Pd13Te2 (space group P-1), (010) surface by RPBE -> DFT-RPBE adsorption energy E_ads of H -0.45 eV, OH adsorption energy using the revised PBE functional of Hammer, Hansen and Nørskov 0.64 eV, ΔE_H* − ΔE_OH* from RPBE -1.09 eV
Nb2InC MAX phase (space group P63/mmc), (0001) surface by RPBE -> DFT-RPBE adsorption energy E_ads of H -1.02 eV, DFT-RPBE adsorption energy E_ads of N -2.07 eV, RPBE adsorption energy difference E_ads(H) − E_ads(N) 1.05 eV
Ni3IrSi4 (space group P2_1/m), (012) slab by RPBE -> DFT-RPBE adsorption energy E_ads of H -0.58 eV
Mg3In (space group R-3m), (0001) surface by RPBE -> DFT-RPBE adsorption energy E_ads of H -0.06 eV
BeGeAs2 (space group I-42d), (110) surface by RPBE -> DFT-RPBE adsorption energy E_ads of H -0.05 eV
Pt2InSn2 (space group P6_3/mmc), (0001) slab by RPBE -> DFT-RPBE adsorption energy E_ads of H 0.15 eV, DFT-RPBE adsorption energy E_ads of S -0.22 eV, RPBE adsorption energy difference E_ads(H) − E_ads(S) 0.36 eV
Hf2Zn (space group I4/mmm), (001) slab by RPBE -> DFT-RPBE adsorption energy E_ads of H -0.63 eV
Ti8ON4 (space group R-3m), (0001) surface, slab: large by RPBE -> DFT-RPBE adsorption energy E_ads of H -1.20 eV
AgMgInSe3 (space group Cm), (010) slab by RPBE (remark: relaxed again to a volume 9% larger than its try's) -> DFT-RPBE adsorption energy E_ads of H 1.15 eV
YbMg2Bi2 (space group P-3m1), (10-11) slab by RPBE (remark: relaxed again to a volume 8% larger than its try's) -> DFT-RPBE adsorption energy E_ads of H 0.56 eV
MgHg3Se4 (space group P-43m), (100) surface by RPBE (remark: relaxed again to a volume 10% larger than its try's) -> DFT-RPBE adsorption energy E_ads of H 0.99 eV
Sr2ZnAl (space group R3m), (0001) slab by RPBE -> DFT-RPBE adsorption energy E_ads of H -0.47 eV, CO adsorption energy using the revised PBE functional of Hammer, Hansen and Nørskov -0.83 eV, ΔE_H* − ΔE_CO* from RPBE 0.36 eV
L12 HfAl3 (space group Pm-3m), (111) slab, slab: large by RPBE -> DFT-RPBE adsorption energy E_ads of H -0.153 eV
TmMg7 (space group I4/mmm), (001) slab by RPBE -> DFT-RPBE adsorption energy E_ads of H -0.08 eV
NaSr2Ga7 (space group C222), (010) surface by RPBE (remark: relaxed again to a volume 9% larger than its try's) -> DFT-RPBE adsorption energy E_ads of H 0.02 eV
CaPd2As2 (space group I4/mmm), (103) slab by RPBE -> DFT-RPBE adsorption energy E_ads of H 0.37 eV, DFT-RPBE adsorption energy E_ads of O -0.04 eV, RPBE adsorption energy difference E_ads(H) − E_ads(O) 0.41 eV
NiAuIn (space group P6_3/mmc) by RPBE -> DFT-RPBE adsorption energy E_ads of H -0.08 eV, OH adsorption energy using the revised PBE functional of Hammer, Hansen and Nørskov 0.08 eV, ΔE_H* − ΔE_OH* from RPBE -0.15 eV
MgCd2ZnSe4 (space group I-4), (110) surface by RPBE -> DFT-RPBE adsorption energy E_ads of H 0.74 eV
FeCo6Ge (space group P-6m2), (10-10) surface by RPBE -> DFT-RPBE adsorption energy E_ads of H -0.44 eV, DFT-RPBE adsorption energy E_ads of S -2.00 eV, RPBE adsorption energy difference E_ads(H) − E_ads(S) 1.56 eV
Zr5AlSn3 (space group P63/mcm), (10-10) surface by RPBE -> DFT-RPBE adsorption energy E_ads of H -0.90 eV
Y2MgNi2 (space group P4/mbm), (201) slab by RPBE -> DFT-RPBE adsorption energy E_ads of H -0.60 eV
WFeB (space group Pnma), (210) slab by RPBE -> DFT-RPBE adsorption energy E_ads of H -0.684 eV
HoPdSn (space group Pnma), (101) slab by RPBE -> DFT-RPBE adsorption energy E_ads of H -0.36 eV, DFT-RPBE adsorption energy E_ads of S -2.12 eV, RPBE adsorption energy difference E_ads(H) − E_ads(S) 1.76 eV
Mn12Ge5 (space group R32), (10-10) slab by RPBE -> DFT-RPBE adsorption energy E_ads of H -0.51 eV, DFT-RPBE adsorption energy E_ads of N -1.41 eV, RPBE adsorption energy difference E_ads(H) − E_ads(N) 0.91 eV